First-principles data

compound  case  method  remark  energy of the proposed path's top above the separately adsorbed reactants [eV]
the reaction TiCl2* + H* → TiCl* + HCl* on Si-terminated TiSi(210) (axes b < c < a)  -  optB88-vdW//rev-vdW-DF2  the same calculation in rev-vdW-DF2 missed its lab check; a stray imaginary mode, so a lower structure may lie near; no saddle was found on the path  2.59
step in which adsorbed AlH(CH3)2I and adsorbed TaI4 react to give adsorbed Ta(CH3)I4 and adsorbed AlH(CH3)I on Al-terminated Al3Ta(110)  -  optB88-vdW//rev-vdW-DF2  the same calculation in rev-vdW-DF2 missed its lab check; a lower path, on which other bonds change too, may exist; no saddle, as the path falls straight to the products  1.70
H2* + I* → HI* + H* on an N/Ti-terminated TiN(100) slab  -  r2SCAN+rVV10//rev-vdW-DF2  the same calculation in rev-vdW-DF2 missed its lab check; no saddle, and the path may rise further; the top lies below the separated reactants or products  1.93
reaction of AlCl* with H* forming Al* and HCl* on Al/Rh-terminated RhAl(110)  -  rev-vdW-DF2  this method missed its lab check; no saddle, and the path may rise further; the top lies below the separated reactants or products  2.19
surface step CH3C(C)OH* + O* → CH3C(C)O* + OH* on the (0001) face of ruthenium  -  RPBE//rev-vdW-DF2  no saddle was found on the path; the top lies below the separated reactants or products  0.31
surface step RhCl(CO)2* + H* → Rh(CO)2* + HCl* on the (211) face of rhodium  -  RPBE//rev-vdW-DF2  probably too high; no saddle, and the path may rise further; a reactant or product has no intact minimum  1.68
surface reaction between Zn(C2H5)* and MoO2I2* giving Zn(C2H5)I* and MoO2I* on molybdenum (110)  -  RPBE//rev-vdW-DF2  close to its periodic image, so may depend on the cell's size; no saddle, and the path may rise further; a reactant or product has no intact minimum  0.85
reaction of IrH* with H* to form Ir* and H2* on Si-terminated IrSi(011) (cell with b < a < c)  -  RPBE//rev-vdW-DF2  a stray imaginary mode, so a lower structure may lie near; a lower minimum lies just before the saddle; no saddle was found on the path; the top lies below the separated reactants or products  0.70
reaction of adsorbed HI with adsorbed O to form adsorbed OH and adsorbed I on cobalt (0001)  -  RPBE//rev-vdW-DF2  no saddle, as the path falls straight to the products  0.08
reaction Me-amd* + HI* → HMe-amd* + I* on Cu(111)  HMe-amd: N,N'-dimethylacetamidine, Me-amd: N,N'-dimethylacetamidinate  rev-vdW-DF2  this method missed its lab check; probably too high; no saddle, as the path falls straight to the products; the top lies below the separated reactants or products  -0.10
the reaction Al(CH3CH(CH2)CH3)3* + ScI3* → Al(CH3CH(CH2)CH3)3I* + ScI2* on Al/Sc-terminated Al3Sc(111)  -  r2SCAN+rVV10//rev-vdW-DF2  the same calculation in rev-vdW-DF2 missed its lab check; no saddle, and the path may rise further; the top lies below the separated reactants or products  0.88
conversion of AlF* + H* to Al* + HF* over the iridium (111) surface  -  RPBE//rev-vdW-DF2  a lower minimum lies just before the saddle; no saddle was found on the path; the top lies below the separated reactants or products  2.33